DFT-HSE06 gives Sb$_{8}$S$_{3}$ (space group R$\bar{3}$m, rhombohedral) a calculated E$_{g}$ of 0.00 eV.
DFT-r2SCAN predicts that the (110) surface plane of Nb$_{6}$FeAl intermetallic (space group Pm$\bar{3}$, cubic) has a γ$_{surf}$ of 2.56 J/m².
DFT-HSE06 predicts that ordered GeTe$_{0.75}$Se$_{0.25}$ (space group R3m, rhombohedral) has a calculated E$_{g}$ of 0.48 eV.
Eliashberg theory (on r2SCAN's linear response, with PBEsol's spin-orbit correction) gives Ta$_{2}$SnC (tantalum tin carbide) (space group P6$_{3}$/mmc, hexagonal) (spin-orbit: if heavy) a superconducting T$_{c}$ within the isotropic approximation to Eliashberg theory of 1.0 K, an anisotropic Eliashberg T$_{c}$ (r2SCAN, with any spin-orbit correction) of 1.1 K, a total EPC strength of 0.48, a logarithmic average phonon frequency ω$_{log}$ in r2SCAN, including any spin-orbit correction of 17.6 meV, a r2SCAN electronic specific heat coefficient γ, including any spin-orbit correction of 4.93 mJ/(mol K²) and a clean-limit λ$_{L}$ (r2SCAN, SOC-corrected where applicable) of 44 nm.
isotropic Eliashberg theory in r2SCAN gives Cu$_{8}$Si (copper silicide) (space group I4/mmm, tetragonal) a superconducting T$_{c}$ within the isotropic approximation to Eliashberg theory of 0.0 K.
DFT-HSE06 gives KBe4P3 (space group P4/mmm) a volume of 15.7 Å^3/atom.
DFT-r2SCAN predicts that LaBiF6 (space group Amm2) has an ion-clamped dielectric constant of 3.04, a frequency of the softest optical mode at the Brillouin-zone center of -27 cm-1 and a highest optical phonon frequency for q → 0 including the nonanalytic term of 460 cm-1.
r2SCAN with independent particles and HSE06's gap gives Na$_{2}$CaP$_{4}$O$_{12}$ (space group P4/nbm, tetragonal) (gap: HSE06, wavelength: 589, thickness: 500) a spread in the absorption edge across light polarizations of 0.10 eV, an absorption coefficient at 589 nm of 0.00 per μm, a maximum theoretical power conversion efficiency (PCE) of a solar absorber layer 500 nm thick of 0.0 %, an independent-particle electronic dielectric constant of 2.48 and a V$_{d}$ of 82.1.